DFT results

formula, space group, method, result
GaAgBa₂, P4/mmm, r2SCAN meta-GGA, interband imaginary permittivity ε″ at 3 eV 6.6; interband imaginary permittivity ε″ at 5 eV 4.3
Al₆AgCa₂, C2/m, r2SCAN meta-GGA, interband imaginary permittivity ε″ at 3 eV 15; interband imaginary permittivity ε″ at 5 eV 3.9
NiYC, P4₂/mmc, r2SCAN meta-GGA, interband imaginary permittivity ε″ at 0.5 eV 9.2; interband imaginary permittivity ε″ at 0.75 eV 23; interband imaginary permittivity ε″ at 1 eV 17; interband imaginary permittivity ε″ at 1.25 eV 16; interband imaginary permittivity ε″ at 1.5 eV 17; interband imaginary permittivity ε″ at 2 eV 12
Cu₅Sr₂Si₃, Ibam, r2SCAN meta-GGA, interband imaginary permittivity ε″ at 0.5 eV 108; interband imaginary permittivity ε″ at 0.75 eV 59; interband imaginary permittivity ε″ at 1 eV 37; interband imaginary permittivity ε″ at 1.25 eV 24; interband imaginary permittivity ε″ at 1.5 eV 18; interband imaginary permittivity ε″ at 2 eV 12
La5Pd2Pt5, C2/m, r2SCAN meta-GGA, interband imaginary permittivity ε″ at 3 eV 14; interband imaginary permittivity ε″ at 5 eV 8.7
Pd₅BaSi₃, Cmcm, r2SCAN meta-GGA, interband imaginary permittivity ε″ at 3 eV 9.5; interband imaginary permittivity ε″ at 5 eV 5.6
Zn₅Au₃, C2/m, r2SCAN meta-GGA, interband imaginary permittivity ε″ at 0.5 eV 80; interband imaginary permittivity ε″ at 0.75 eV 73; interband imaginary permittivity ε″ at 1 eV 53; interband imaginary permittivity ε″ at 1.25 eV 53; interband imaginary permittivity ε″ at 1.5 eV 55; interband imaginary permittivity ε″ at 2 eV 36
Ga₄Cu₂PdCa, R-3m, r2SCAN meta-GGA, interband imaginary permittivity ε″ at 3 eV 13; interband imaginary permittivity ε″ at 5 eV 6.9
Sn₂Au₇Ag₃, P2/m, r2SCAN meta-GGA, interband imaginary permittivity ε″ at 0.5 eV 128; interband imaginary permittivity ε″ at 0.75 eV 63; interband imaginary permittivity ε″ at 1 eV 34; interband imaginary permittivity ε″ at 1.25 eV 21; interband imaginary permittivity ε″ at 1.5 eV 14; interband imaginary permittivity ε″ at 2 eV 8.2
AuNbZr₆, I4/mmm, r2SCAN meta-GGA, interband imaginary permittivity ε″ at 0.5 eV 116; interband imaginary permittivity ε″ at 0.75 eV 82; interband imaginary permittivity ε″ at 1 eV 44; interband imaginary permittivity ε″ at 1.25 eV 35; interband imaginary permittivity ε″ at 1.5 eV 30; interband imaginary permittivity ε″ at 2 eV 27
AlZn₂Te₄, P-42m, r²SCAN+rVV10, interband imaginary permittivity ε″ at 3 eV 0.93; interband imaginary permittivity ε″ at 5 eV 13
Zr₃HfMg₃, P6₃/m, r2SCAN meta-GGA, interband imaginary permittivity ε″ at 0.5 eV 58; interband imaginary permittivity ε″ at 0.75 eV 60; interband imaginary permittivity ε″ at 1 eV 48; interband imaginary permittivity ε″ at 1.25 eV 36; interband imaginary permittivity ε″ at 1.5 eV 30; interband imaginary permittivity ε″ at 2 eV 22
Sr2Pd3InAs4, P-4m2, r2SCAN meta-GGA, interband imaginary permittivity ε″ at 3 eV 8.9; interband imaginary permittivity ε″ at 5 eV 7.8
V2B, Fddd, r2SCAN meta-GGA, interband imaginary permittivity ε″ at 3 eV 19; interband imaginary permittivity ε″ at 5 eV 14
PdRh₄Sc₅, P4/mmm, r2SCAN meta-GGA, interband imaginary permittivity ε″ at 0.5 eV 84; interband imaginary permittivity ε″ at 0.75 eV 46; interband imaginary permittivity ε″ at 1 eV 25; interband imaginary permittivity ε″ at 1.25 eV 19; interband imaginary permittivity ε″ at 1.5 eV 14; interband imaginary permittivity ε″ at 2 eV 9.3
NiCrP, P-62m, r2SCAN meta-GGA, interband imaginary permittivity ε″ at 0.5 eV 35; interband imaginary permittivity ε″ at 0.75 eV 31; interband imaginary permittivity ε″ at 1 eV 30; interband imaginary permittivity ε″ at 1.25 eV 31; interband imaginary permittivity ε″ at 1.5 eV 25; interband imaginary permittivity ε″ at 2 eV 17
Zn₂CuPd₆, Fmmm, r2SCAN meta-GGA, interband imaginary permittivity ε″ at 0.5 eV 27; interband imaginary permittivity ε″ at 0.75 eV 26; interband imaginary permittivity ε″ at 1 eV 26; interband imaginary permittivity ε″ at 1.25 eV 24; interband imaginary permittivity ε″ at 1.5 eV 22; interband imaginary permittivity ε″ at 2 eV 15
PaFeAsN, P4/nmm, r2SCAN meta-GGA, interband imaginary permittivity ε″ at 0.5 eV 13; interband imaginary permittivity ε″ at 0.75 eV 15; interband imaginary permittivity ε″ at 1 eV 20; interband imaginary permittivity ε″ at 1.25 eV 26; interband imaginary permittivity ε″ at 1.5 eV 24; interband imaginary permittivity ε″ at 2 eV 16
GaPdY, P-62m, r2SCAN meta-GGA, interband imaginary permittivity ε″ at 0.5 eV 40; interband imaginary permittivity ε″ at 0.75 eV 26; interband imaginary permittivity ε″ at 1 eV 31; interband imaginary permittivity ε″ at 1.25 eV 31; interband imaginary permittivity ε″ at 1.5 eV 17; interband imaginary permittivity ε″ at 2 eV 14
Pt₅RhTa₆, Immm, r2SCAN meta-GGA, interband imaginary permittivity ε″ at 0.5 eV 19; interband imaginary permittivity ε″ at 0.75 eV 16; interband imaginary permittivity ε″ at 1 eV 22; interband imaginary permittivity ε″ at 1.25 eV 26; interband imaginary permittivity ε″ at 1.5 eV 29; interband imaginary permittivity ε″ at 2 eV 32
CaY5Te6, C2/m, r²SCAN+rVV10, interband imaginary permittivity ε″ at 0.5 eV 36; interband imaginary permittivity ε″ at 0.75 eV 7.8; interband imaginary permittivity ε″ at 1 eV 3.4; interband imaginary permittivity ε″ at 1.25 eV 2.2; interband imaginary permittivity ε″ at 1.5 eV 1.9; interband imaginary permittivity ε″ at 2 eV 2.2
Zn₄Sc₃Ge₄, C2/m, r2SCAN meta-GGA, interband imaginary permittivity ε″ at 3 eV 20; interband imaginary permittivity ε″ at 5 eV 8.8
As, Cmce, r²SCAN+rVV10, interband imaginary permittivity ε″ at 3 eV 21; interband imaginary permittivity ε″ at 5 eV 14
GaTi₃Hf₃Sb₂, P-62m, r2SCAN meta-GGA, interband imaginary permittivity ε″ at 3 eV 15; interband imaginary permittivity ε″ at 5 eV 8.3